Relaxed structures from a DFT study of these cases:
- an N vacancy with added 2 F near the interface of Al2O3 on GaN(0001)
- an N vacancy near the interface of Al2O3 on GaN(0001)

They can include metastable forms and reference structures, such as a clean host or a free molecule. Learned potentials proposed many of the starting structures, and made any amorphous part.

A periodic cell (Al52F2Ga75H4N74O79, charge +1), relaxed in r2SCAN:
286
Lattice="11.4785 0 0 -0.4415 11.47 0 -0.3313 -0.3754 23.6772" pbc="T T T"
N 8.713 2.501 0.035
N 5.536 3.298 0.041
N 0.785 10.107 0.041
N 2.51 4.022 0.059
N 6.516 0.204 0.236
N 0.307 1.713 0.178
N 10.943 4.809 0.153
N 4.733 6.278 0.204
N 6.948 8.571 0.183
N 3.889 9.376 0.19
N 1.656 7.075 0.258
N 10.018 7.856 0.314
N 9.139 10.91 0.265
F 7.83 5.575 0.428
Ga 5.117 1.495 0.679
Ga 2.134 2.212 0.689
Ga 7.276 3.532 0.749
Ga 2.53 10.647 0.748
Ga 8.291 0.754 0.817
Ga 10.435 3.017 0.756
Ga 4.259 4.491 0.804
Ga 1.238 5.243 0.811
Ga 3.432 7.605 0.831
Ga 0.343 8.401 0.846
Ga 5.636 9.887 0.831
Ga 10.949 11.36 0.788
Ga 9.79 6.088 0.937
Ga 6.356 6.943 0.932
Ga 8.669 9.13 0.912
N 5.163 1.463 2.671
N 2.092 2.221 2.666
N 10.478 2.99 2.714
N 7.377 3.741 2.684
N 2.524 10.638 2.711
N 10.936 11.391 2.732
N 8.271 0.716 2.757
N 4.277 4.517 2.752
N 1.209 5.28 2.752
N 9.602 6.039 2.808
N 6.499 6.817 2.805
N 3.415 7.583 2.765
N 0.332 8.348 2.775
N 8.705 9.114 2.825
N 5.631 9.877 2.766
Ga 6.493 0.211 3.373
Ga 3.409 0.953 3.35
Ga 0.337 1.712 3.357
Ga 8.72 2.489 3.392
Ga 5.603 3.229 3.361
Ga 2.52 3.985 3.386
Ga 10.94 4.744 3.423
Ga 7.819 5.51 3.386
Ga 4.712 6.289 3.418
Ga 1.65 7.061 3.413
Ga 10.046 7.849 3.44
Ga 3.85 9.38 3.388
Ga 0.78 10.135 3.41
Ga 9.164 10.917 3.406
Ga 6.942 8.62 3.456
N 6.505 0.196 5.318
N 3.407 0.948 5.304
N 0.33 1.704 5.312
N 8.723 2.481 5.334
N 5.628 3.237 5.305
N 2.52 3.994 5.333
N 7.831 5.527 5.321
N 4.738 6.305 5.345
N 3.852 9.37 5.331
N 0.767 10.117 5.347
N 9.167 10.898 5.348
N 10.928 4.758 5.357
N 1.646 7.055 5.352
N 10.046 7.825 5.366
N 6.952 8.607 5.377
Ga 4.296 4.507 5.948
Ga 11.375 -0.073 6
Ga 8.271 0.691 5.98
Ga 5.169 1.456 5.958
Ga 2.085 2.208 5.984
Ga 10.495 2.969 5.993
Ga 7.39 3.746 5.971
Ga 1.211 5.273 6.008
Ga 9.596 6.035 5.985
Ga 6.516 6.81 5.974
Ga 3.411 7.586 5.976
Ga 0.333 8.337 6.01
Ga 8.732 9.114 6.003
Ga 5.615 9.891 5.983
Ga 2.526 10.641 5.984
N -0.09 -0.093 7.947
N 8.278 0.675 7.925
N 5.161 1.456 7.897
N 2.082 2.203 7.936
N 10.505 2.958 7.941
N 7.4 3.745 7.911
N 4.303 4.517 7.879
N 9.595 6.028 7.924
N 6.531 6.823 7.907
N 3.413 7.584 7.912
N 8.753 9.102 7.94
N 5.618 9.894 7.921
N 2.516 10.632 7.924
N 1.205 5.269 7.966
N 0.335 8.32 7.952
Ga 5.62 3.236 8.514
Ga 2.559 3.983 8.543
Ga 4.756 6.309 8.497
Ga 6.966 8.628 8.533
Ga 6.497 0.215 8.577
Ga 3.409 0.931 8.582
Ga 0.331 1.67 8.628
Ga 8.727 2.457 8.55
Ga 10.893 4.753 8.586
Ga 7.831 5.534 8.57
Ga 1.666 7.064 8.591
Ga 10.053 7.796 8.599
Ga 3.849 9.373 8.554
Ga 0.775 10.092 8.627
Ga 9.183 10.89 8.599
N 5.618 3.25 10.436
N 4.773 6.326 10.413
N 6.47 0.266 10.524
N 3.385 0.916 10.53
N 8.736 2.456 10.479
N 2.596 3.977 10.493
N 7.808 5.534 10.524
N 10.059 7.759 10.544
N 6.981 8.674 10.459
N 3.846 9.382 10.486
N 9.209 10.896 10.542
N 0.327 1.631 10.607
N 10.872 4.746 10.553
N 1.695 7.033 10.566
N 0.787 10.023 10.585
Ga 7.385 3.718 11.042
Ga 1.222 5.217 10.997
Ga 10.473 2.929 11.141
Ga 4.37 4.562 11.064
Ga 6.505 6.87 11.071
Ga 3.487 7.595 11.094
Ga 8.767 9.118 11.107
Ga 5.623 9.932 11.069
Ga 8.271 0.68 11.191
Ga 5.11 1.529 11.18
Ga 2.105 2.208 11.159
Ga 2.525 10.607 11.217
Ga 9.535 6.021 11.271
Ga 0.331 8.238 11.257
Ga -0.516 11.276 11.323
H 8.314 0.635 12.725
O 1.128 5.013 12.823
O 6.595 7.371 12.834
O 7.307 3.321 12.85
O 4.816 4.799 12.894
O 3.909 7.527 12.89
O 9.082 8.979 12.935
O 5.344 10.011 12.883
O 4.664 2.001 12.951
O 1.818 2.406 12.982
O 10.416 2.988 13.074
O 9.06 6.138 13.126
O 0.234 7.842 13.147
O -0.237 10.722 13.12
O 2.559 10.805 13.093
Al 5.609 3.319 13.729
Al 8.16 7.664 13.652
Al 0.554 3.56 13.767
Al 5.325 8.399 13.804
Al 8.739 2.88 13.863
Al 4.074 6.076 13.895
Al 0.879 6.378 13.912
Al 4.155 10.889 13.954
Al 10.588 9.211 14.087
Al 2.944 2.337 14.371
Al 1.15 11.101 14.351
O 2.474 6.182 14.726
O 8.678 1.325 14.767
O -0.232 5.247 14.829
O 6.986 8.597 14.832
Al 9.397 5.737 14.896
O 5.531 0.519 14.965
O 4.13 3.591 14.951
O 4.303 9.431 14.987
O 8.963 4.046 15.109
O 5.092 6.852 15.085
O 9.651 7.642 15.09
O 3.093 0.708 15.185
O 6.663 2.963 15.185
O 0.729 9.546 15.222
O 9.473 10.293 15.25
O 0.486 0.737 15.273
O 1.449 3.111 15.281
Al 10.203 0.562 15.415
Al 7.035 1.164 15.553
O 7.568 5.964 15.688
Al 7.982 9.636 15.888
Al 6.523 7.328 16.13
Al 7.463 4.221 16.208
O 7.12 11.008 16.444
Al 4.523 0.856 16.482
Al 2.527 6.538 16.452
Al 0.704 2.079 16.63
Al -0.021 5.19 16.619
O 10.378 1.732 16.745
Al 4.278 3.953 16.663
Al 4.145 9.195 16.677
O 0.802 6.738 16.756
O 9.823 5.841 16.924
O 2.708 8.225 16.853
Al 0.982 8.886 16.851
Al 9.607 7.626 16.992
O 7.978 8.302 17.076
O 6.187 1.444 17.194
O 3.826 2.366 17.281
O 5.872 4.501 17.257
O 3.177 5.199 17.404
O 5.376 8.066 17.374
O 10.757 8.891 17.419
O 0.314 3.746 17.523
O 4.024 10.779 17.482
O 8.507 3.835 17.677
Al 7.113 0.251 17.992
O 1.563 1.423 18.147
Al 9.405 2.395 18.059
O 8.63 0.871 18.495
O 1.555 9.781 18.454
Al 9.09 5.354 18.572
Al 3.242 2.276 18.943
Al 5.855 4.591 19.031
O 9.685 7.188 18.984
Al 5.082 7.656 19.068
Al 10.301 9.298 19.084
Al 1.556 -0.066 19.159
O -0.608 11.012 19.247
O 5.931 10.743 19.255
O 10.573 2.182 19.411
Al 0.298 3.484 19.362
Al 2.918 5.314 19.381
O 4.652 5.976 19.392
O 1.63 6.611 19.444
Al 4.112 10.634 19.388
O 2.159 3.657 19.48
O 10.639 4.938 19.486
O 7.469 5.319 19.477
O 3.754 8.783 19.464
O 8.734 10.024 19.489
O 3.405 0.577 19.615
Al 9.896 0.472 19.663
O 4.846 3.261 19.692
Al 1.932 8.424 19.653
Al -0.24 6.658 19.837
Al 7.13 9.645 19.893
F 8.08 2.71 20.005
O 6.493 8.056 19.985
O 0.09 8.491 20.094
O 1.575 -0.311 21.123
Al 7.602 5.212 21.236
O 0.473 3.646 21.332
O 3.078 5.147 21.327
O 3.968 10.597 21.338
O 9.283 0.63 21.365
O 2.018 8.609 21.483
O 3.382 2.279 21.571
Al 5.187 2.896 21.55
O 5.907 4.772 21.629
O 10.768 6.348 21.583
Al 3.158 0.445 21.659
O 6.472 1.767 21.654
Al 8.17 2.15 21.677
O 7.221 9.73 21.673
Al 2.206 3.649 21.808
O 8.838 4.098 21.795
O 7.973 6.867 21.81
O 4.821 7.617 21.783
O 10.024 9.249 21.803
Al 0.462 9.576 21.762
Al 10.552 4.564 21.932
Al 6.598 8.064 21.916
Al 4.517 5.869 22.012
Al 3.644 8.982 22.003
Al 8.751 10.487 22.108
Al 9.6 7.532 22.161
H -0.053 1.318 22.834
H 6.208 -0.138 22.889
H 1.328 6.73 22.914
N 3.069 0.523 23.649

A periodic cell (Al52F2Ga75H4N74O79, charge +1), relaxed in r2SCAN:
286
Lattice="11.4785 0 0 -0.4415 11.47 0 -0.3313 -0.3754 23.6772" pbc="T T T"
N 0.792 10.113 0.02
N 8.752 2.41 0.09
N 2.522 4.011 0.057
N 10.914 4.794 0.111
N 6.527 0.209 0.217
N 0.319 1.706 0.186
N 4.759 6.262 0.162
N 1.662 7.064 0.242
N 6.937 8.61 0.163
N 3.892 9.369 0.179
N 10.075 7.874 0.299
N 9.156 10.87 0.271
Ga 5.104 1.474 0.669
Ga 2.143 2.202 0.694
Ga 7.276 3.487 0.695
Ga 2.533 10.639 0.737
Ga 8.31 0.692 0.847
Ga 10.457 3.007 0.786
Ga 4.298 4.467 0.763
Ga 1.239 5.231 0.792
Ga 3.44 7.587 0.813
Ga 0.367 8.416 0.836
Ga 5.637 9.896 0.823
Ga 10.959 11.35 0.791
Ga 8.679 9.089 0.911
F 7.988 6.135 0.954
Ga 9.882 6.131 0.994
Ga 6.316 7.018 0.972
N 7.396 3.766 2.632
N 5.176 1.469 2.657
N 2.102 2.215 2.665
N 10.497 2.991 2.729
N 4.295 4.513 2.72
N 1.226 5.272 2.735
N 3.413 7.58 2.749
N 2.534 10.641 2.701
N 10.943 11.387 2.733
N 8.279 0.71 2.772
N 0.35 8.357 2.769
N 8.71 9.1 2.828
N 5.633 9.89 2.76
N 9.688 6.043 2.876
N 6.444 6.857 2.862
Ga 3.423 0.953 3.347
Ga 5.627 3.242 3.34
Ga 7.838 5.554 3.341
Ga 6.495 0.215 3.377
Ga 0.348 1.704 3.364
Ga 8.725 2.502 3.38
Ga 2.542 3.981 3.37
Ga 4.698 6.287 3.432
Ga 1.654 7.059 3.403
Ga 3.856 9.376 3.379
Ga 0.794 10.137 3.411
Ga 9.173 10.904 3.413
Ga 10.975 4.737 3.458
Ga 10.071 7.858 3.463
Ga 6.938 8.634 3.474
N 6.508 0.198 5.319
N 3.417 0.949 5.301
N 0.338 1.7 5.316
N 8.728 2.487 5.324
N 5.64 3.241 5.289
N 2.532 3.992 5.322
N 7.84 5.534 5.299
N 1.65 7.051 5.345
N 3.858 9.367 5.325
N 0.776 10.118 5.348
N 10.946 4.749 5.384
N 4.731 6.299 5.358
N 10.055 7.835 5.386
N 6.957 8.618 5.392
N 9.174 10.898 5.352
Ga 4.304 4.501 5.949
Ga 11.382 -0.075 6.002
Ga 8.276 0.697 5.976
Ga 5.179 1.463 5.954
Ga 2.093 2.208 5.981
Ga 10.5 2.963 6
Ga 7.4 3.758 5.961
Ga 1.227 5.271 6.015
Ga 9.601 6.034 5.979
Ga 6.52 6.809 5.963
Ga 3.412 7.585 5.978
Ga 0.344 8.336 6.014
Ga 8.736 9.118 6.015
Ga 5.617 9.894 5.987
Ga 2.536 10.642 5.981
N -0.087 -0.094 7.949
N 8.281 0.677 7.923
N 5.167 1.459 7.894
N 2.086 2.203 7.934
N 10.507 2.954 7.947
N 7.404 3.748 7.906
N 4.308 4.512 7.882
N 9.596 6.026 7.923
N 6.534 6.822 7.902
N 3.415 7.583 7.914
N 5.62 9.896 7.923
N 2.522 10.633 7.923
N 1.212 5.267 7.972
N 0.341 8.317 7.955
N 8.754 9.102 7.95
Ga 5.628 3.236 8.519
Ga 2.565 3.981 8.547
Ga 4.76 6.307 8.495
Ga 6.964 8.626 8.533
Ga 6.5 0.216 8.575
Ga 3.416 0.934 8.581
Ga 0.336 1.668 8.629
Ga 8.727 2.458 8.553
Ga 10.895 4.752 8.585
Ga 7.832 5.536 8.57
Ga 1.67 7.062 8.595
Ga 10.056 7.793 8.597
Ga 3.852 9.372 8.552
Ga 0.779 10.09 8.621
Ga 9.184 10.891 8.598
N 5.622 3.247 10.444
N 4.773 6.325 10.412
N 6.472 0.264 10.522
N 3.392 0.918 10.529
N 8.734 2.456 10.485
N 2.598 3.975 10.497
N 7.803 5.535 10.528
N 10.058 7.755 10.543
N 6.975 8.672 10.461
N 3.846 9.378 10.482
N 9.205 10.893 10.54
N 0.33 1.629 10.611
N 10.869 4.745 10.555
N 1.693 7.029 10.569
N 0.787 10.019 10.577
Ga 1.22 5.213 10.999
Ga 10.472 2.928 11.143
Ga 7.385 3.72 11.054
Ga 4.371 4.561 11.065
Ga 6.5 6.872 11.081
Ga 3.485 7.593 11.092
Ga 8.763 9.113 11.1
Ga 5.62 9.932 11.075
Ga 8.269 0.676 11.193
Ga 5.117 1.524 11.186
Ga 2.109 2.205 11.162
Ga 2.526 10.604 11.201
Ga 9.53 6.021 11.275
Ga 0.329 8.235 11.254
Ga -0.519 11.269 11.309
H 8.307 0.623 12.726
O 1.118 5.004 12.825
O 6.577 7.386 12.845
O 7.313 3.333 12.87
O 4.814 4.794 12.896
O 3.897 7.523 12.888
O 9.07 8.96 12.926
O 5.319 10.024 12.884
O 4.697 1.97 12.974
O 1.837 2.409 12.988
O 10.416 2.986 13.08
O 9.034 6.127 13.13
O 0.217 7.829 13.147
O -0.255 10.694 13.101
O 2.542 10.796 13.072
Al 5.618 3.318 13.743
Al 8.14 7.668 13.664
Al 0.559 3.549 13.769
Al 5.296 8.414 13.806
Al 8.745 2.888 13.876
Al 4.064 6.073 13.897
Al 0.859 6.364 13.915
Al 4.133 10.923 13.961
Al 10.571 9.181 14.07
Al 1.142 11.077 14.306
Al 2.951 2.338 14.388
O 2.457 6.183 14.719
O 8.688 1.325 14.759
O -0.256 5.232 14.828
Al 9.369 5.729 14.895
O 6.965 8.628 14.852
O 5.587 0.471 14.996
O 4.141 3.601 14.953
O 4.255 9.438 14.976
O 3.132 0.68 15.146
O 5.076 6.863 15.083
O 9.638 7.623 15.09
O 0.478 0.734 15.207
O 6.664 2.965 15.218
O 8.967 4.029 15.152
O 0.716 9.546 15.217
O 9.458 10.247 15.223
O 1.448 3.091 15.291
Al 10.194 0.502 15.366
Al 7.06 1.173 15.592
O 7.545 5.955 15.678
Al 7.967 9.65 15.928
Al 6.505 7.329 16.126
Al 7.455 4.223 16.258
Al 2.489 6.516 16.448
Al 4.542 0.836 16.478
Al 0.691 2.011 16.598
Al -0.079 5.15 16.621
O 7.268 11.092 16.565
Al 4.309 3.948 16.676
Al 4.107 9.185 16.663
O 10.374 1.521 16.796
O 0.774 6.671 16.779
O 9.781 5.839 16.942
O 2.67 8.208 16.854
Al 0.969 8.922 16.854
Al 9.597 7.62 16.992
O 7.966 8.291 17.084
O 6.169 1.442 17.213
O 3.807 2.345 17.222
O 5.886 4.514 17.317
O 3.169 5.181 17.375
O 5.361 8.088 17.36
O 10.747 8.888 17.424
O 0.151 3.636 17.467
O 4.008 10.769 17.474
O 8.526 3.813 17.725
Al 9.523 2.425 18.003
Al 7.139 0.341 18.081
O 1.55 1.4 18.115
O 1.544 9.798 18.441
Al 9.091 5.353 18.62
O 8.499 1.159 18.75
Al 3.234 2.277 18.889
O 9.671 7.205 19.01
Al 5.814 4.633 19.126
Al 5.068 7.679 19.053
Al 10.275 9.303 19.091
Al 1.543 -0.063 19.16
Al 0.315 3.476 19.338
Al 2.892 5.319 19.336
O 4.594 6.02 19.345
O 5.925 10.761 19.27
O -0.625 11.019 19.266
O 10.581 2.194 19.437
O 2.138 3.665 19.373
O 10.721 4.966 19.41
O 1.637 6.638 19.422
O 8.693 10.106 19.381
Al 4.106 10.65 19.367
O 3.754 8.814 19.457
O 3.388 0.581 19.598
O 4.77 3.23 19.597
O 7.504 5.209 19.557
Al 1.937 8.438 19.638
Al 9.879 0.496 19.668
Al -0.221 6.671 19.817
Al 7.126 9.631 19.86
O 6.51 8.031 19.952
O 0.098 8.502 20.082
O 1.57 -0.31 21.114
O 6.732 2.113 21.309
O 0.527 3.608 21.304
Al 7.591 5.006 21.348
O 3.021 5.154 21.294
O 3.978 10.625 21.338
O 9.328 0.61 21.4
Al 5.206 2.927 21.446
O 9.036 3.791 21.383
O 5.745 4.779 21.351
O 3.404 2.279 21.549
O 2.029 8.621 21.469
Al 3.145 0.45 21.65
O 10.762 6.298 21.553
O 7.255 9.689 21.637
Al 0.462 9.567 21.745
Al 2.23 3.639 21.824
O 7.97 6.757 21.827
O 4.822 7.627 21.752
O 10.006 9.208 21.755
Al 8.357 2.125 21.856
Al 10.599 4.501 21.875
Al 6.621 8.009 21.895
Al 4.471 5.885 21.954
Al 3.656 8.998 21.991
Al 9.59 7.474 22.149
Al 8.764 10.447 22.123
H -0.039 1.312 22.841
H 6.223 -0.203 22.872
H 1.328 6.72 22.899
F 7.41 4.381 23.008
N 3.062 0.512 23.637
N 5.209 2.849 23.641

A periodic cell (Al52F2Ga75H4N74O79, charge +2, net moment 1 μB), relaxed in r2SCAN:
286
Lattice="11.4785 0 0 -0.4415 11.47 0 -0.3313 -0.3754 23.6772" pbc="T T T"
N 0.79 10.102 0.014
N 8.752 2.481 0.146
N 2.525 4.004 0.058
N 10.905 4.79 0.101
N 0.34 1.7 0.185
N 4.75 6.262 0.158
N 1.667 7.063 0.224
N 6.973 8.549 0.165
N 3.912 9.378 0.167
N 6.551 0.175 0.253
N 10.032 7.849 0.284
N 9.159 10.896 0.278
N 5.614 3.24 0.415
F 7.845 5.497 0.404
Ga 2.164 2.196 0.71
Ga 2.541 10.636 0.726
Ga 5.134 1.396 0.75
Ga 10.501 3.004 0.796
Ga 4.236 4.526 0.808
Ga 1.226 5.237 0.773
Ga 3.446 7.603 0.799
Ga 0.357 8.393 0.822
Ga 5.659 9.85 0.834
Ga 10.973 11.347 0.795
Ga 8.315 0.708 0.882
Ga 7.398 3.553 0.9
Ga 9.812 6.092 0.934
Ga 6.367 6.926 0.911
Ga 8.688 9.107 0.911
N 5.186 1.431 2.716
N 2.118 2.207 2.673
N 10.511 2.979 2.734
N 4.298 4.504 2.749
N 1.22 5.266 2.718
N 3.436 7.568 2.735
N 2.543 10.627 2.692
N 10.958 11.38 2.733
N 8.295 0.7 2.796
N 7.422 3.735 2.785
N 9.625 6.03 2.801
N 6.521 6.798 2.785
N 0.353 8.337 2.752
N 8.726 9.099 2.821
N 5.654 9.857 2.764
Ga 6.518 0.18 3.409
Ga 3.42 0.93 3.373
Ga 0.366 1.694 3.377
Ga 8.766 2.465 3.447
Ga 5.619 3.212 3.392
Ga 2.529 3.976 3.385
Ga 10.963 4.739 3.435
Ga 7.85 5.523 3.421
Ga 4.734 6.286 3.416
Ga 1.669 7.049 3.394
Ga 10.073 7.84 3.44
Ga 3.866 9.365 3.38
Ga 0.803 10.12 3.407
Ga 9.195 10.893 3.425
Ga 6.964 8.602 3.455
N 6.526 0.181 5.337
N 3.424 0.937 5.314
N 0.352 1.694 5.322
N 5.644 3.228 5.321
N 2.537 3.986 5.326
N 7.854 5.526 5.338
N 4.758 6.295 5.336
N 1.665 7.043 5.332
N 3.869 9.359 5.319
N 0.788 10.107 5.34
N 8.752 2.468 5.367
N 10.948 4.75 5.361
N 10.068 7.814 5.361
N 6.972 8.594 5.37
N 9.192 10.883 5.356
Ga -0.079 -0.084 6.011
Ga 8.295 0.674 5.998
Ga 5.187 1.443 5.974
Ga 2.106 2.201 5.995
Ga 10.525 2.96 6.017
Ga 7.412 3.739 5.983
Ga 4.31 4.501 5.956
Ga 1.232 5.267 6.014
Ga 9.621 6.029 5.999
Ga 6.531 6.803 5.983
Ga 3.426 7.576 5.971
Ga 0.356 8.326 6.006
Ga 8.752 9.099 6.007
Ga 5.63 9.871 5.987
Ga 2.546 10.628 5.99
N 8.298 0.666 7.93
N 5.179 1.448 7.905
N 2.1 2.2 7.94
N 7.42 3.74 7.913
N 4.314 4.512 7.88
N 9.614 6.022 7.929
N 6.544 6.815 7.907
N 3.427 7.576 7.903
N 0.354 8.314 7.943
N 8.77 9.093 7.938
N 5.633 9.88 7.917
N 2.536 10.628 7.926
N -0.069 -0.095 7.953
N 10.528 2.952 7.958
N 1.224 5.262 7.967
Ga 5.637 3.234 8.514
Ga 4.768 6.303 8.5
Ga 6.982 8.618 8.531
Ga 6.515 0.201 8.571
Ga 3.425 0.93 8.594
Ga 0.358 1.665 8.648
Ga 8.744 2.45 8.555
Ga 2.574 3.976 8.559
Ga 10.912 4.75 8.597
Ga 7.848 5.53 8.571
Ga 1.682 7.059 8.59
Ga 10.074 7.791 8.6
Ga 3.864 9.363 8.554
Ga 0.794 10.084 8.624
Ga 9.202 10.882 8.597
N 5.636 3.255 10.428
N 4.781 6.323 10.411
N 6.494 0.245 10.508
N 3.401 0.925 10.537
N 8.747 2.452 10.481
N 2.606 3.972 10.509
N 7.821 5.536 10.519
N 10.078 7.759 10.541
N 6.995 8.663 10.452
N 3.857 9.372 10.484
N 9.222 10.89 10.533
N 0.354 1.634 10.631
N 10.885 4.746 10.561
N 1.702 7.032 10.559
N 0.803 10.023 10.576
Ga 7.398 3.722 11.039
Ga 1.235 5.219 11.004
Ga 10.482 2.927 11.138
Ga 4.382 4.558 11.067
Ga 6.511 6.864 11.069
Ga 3.492 7.586 11.096
Ga 8.778 9.113 11.093
Ga 5.639 9.917 11.06
Ga 8.284 0.671 11.184
Ga 5.152 1.517 11.159
Ga 2.13 2.212 11.215
Ga 2.54 10.611 11.201
Ga 9.543 6.026 11.267
Ga 0.347 8.243 11.253
Ga -0.507 11.273 11.305
H 8.318 0.623 12.716
O 1.144 5.042 12.834
O 6.574 7.377 12.83
O 4.795 1.929 12.922
O 7.323 3.373 12.853
O 4.795 4.792 12.897
O 3.868 7.492 12.896
O 9.069 8.97 12.918
O 5.34 9.978 12.871
O 1.817 2.458 13.052
O 10.4 3.009 13.066
O 9.042 6.151 13.114
O -0.251 10.711 13.097
O 2.553 10.829 13.075
O 0.246 7.871 13.154
Al 8.13 7.677 13.642
Al 5.6 3.308 13.701
Al 0.503 3.613 13.774
Al 5.288 8.367 13.799
Al 8.731 2.894 13.852
Al 4.028 6.05 13.926
Al 0.871 6.401 13.921
Al 4.161 10.87 13.907
Al 10.569 9.198 14.061
Al 1.132 11.15 14.296
Al 2.807 2.402 14.534
O 8.646 1.334 14.744
O -0.274 5.249 14.791
O 2.432 6.208 14.788
O 6.967 8.622 14.842
O 4.083 3.613 14.931
Al 9.369 5.752 14.871
O 5.515 0.454 14.981
O 4.234 9.406 14.958
O 8.995 4.026 15.137
O 5.087 6.852 15.065
O 9.708 7.647 15.072
O 3.009 0.734 15.193
O 0.394 0.798 15.163
O 6.647 2.965 15.176
O 0.738 9.65 15.241
O 9.439 10.241 15.215
Al 10.126 0.494 15.354
O 1.316 3.169 15.378
Al 7 1.174 15.552
O 7.567 5.968 15.595
Al 7.95 9.647 15.927
Al 6.519 7.317 16.104
Al 7.474 4.231 16.188
Al 4.474 0.815 16.445
Al 2.413 6.486 16.54
O 7.221 11.094 16.535
Al 0.561 1.968 16.61
Al -0.134 5.028 16.579
Al 4.074 9.144 16.643
Al 4.303 3.947 16.651
O 10.292 1.402 16.858
O 9.766 5.858 16.902
Al 9.683 7.658 16.949
O 2.584 8.215 16.889
Al 1.009 9.167 16.902
O 0.75 6.442 16.952
O 8.013 8.275 17.06
O 6.097 1.445 17.175
O 3.739 2.345 17.157
O 5.898 4.546 17.173
O 5.359 8.08 17.341
O 3.223 5.178 17.41
O 10.804 8.949 17.439
O 3.952 10.746 17.441
O -0.097 3.539 17.516
O 8.492 3.852 17.711
Al 7.102 0.371 18.039
Al 9.511 2.463 18.005
O 1.478 1.371 18.099
Al 9.085 5.433 18.543
O 1.581 9.879 18.519
O 8.442 1.186 18.744
Al 3.026 2.294 18.756
Al 5.906 4.642 18.93
O 9.752 7.265 18.978
Al 5.1 7.694 19.048
Al 10.247 9.278 19.125
Al 1.495 -0.031 19.249
Al 4.045 10.667 19.325
O 5.871 10.829 19.254
Al 0.196 3.49 19.405
O 4.411 3.55 19.42
O 1.973 3.65 19.364
Al 3.022 5.188 19.353
O 7.496 5.512 19.408
O 4.71 6.032 19.394
O 8.656 10.129 19.399
O -0.662 11.02 19.373
O 10.49 2.198 19.519
O 10.609 4.962 19.498
O 1.702 6.597 19.486
O 3.766 8.811 19.451
O 3.381 0.675 19.591
Al 9.8 0.502 19.68
F 6.697 3.2 19.699
Al 1.966 8.405 19.65
Al -0.166 6.664 19.806
Al 7.071 9.732 19.895
O 6.501 8.121 19.973
O 0.128 8.512 20.1
Al 5.258 2.971 20.973
Al 7.566 5.172 21.136
O 1.602 -0.246 21.158
O 3.067 5.121 21.299
O 3.975 10.643 21.303
O 9.182 0.66 21.418
O 0.48 3.622 21.36
O 2.046 8.649 21.477
Al 3.218 0.511 21.648
O 3.542 2.352 21.576
O 8.787 3.905 21.578
O 5.86 4.741 21.551
O 10.752 6.321 21.558
O 9.983 9.243 21.744
Al 0.485 9.595 21.732
O 7.208 9.748 21.678
O 6.441 1.966 21.792
Al 2.237 3.637 21.819
O 7.962 6.8 21.807
O 4.833 7.626 21.772
Al 8.172 2.131 21.942
Al 10.524 4.529 21.867
Al 4.505 5.873 21.946
Al 6.612 8.052 21.883
Al 3.674 9.016 21.972
Al 9.593 7.51 22.126
Al 8.737 10.484 22.13
H -0.01 1.319 22.84
H 6.231 -0.18 22.907
H 1.336 6.722 22.88
N 3.104 0.53 23.646
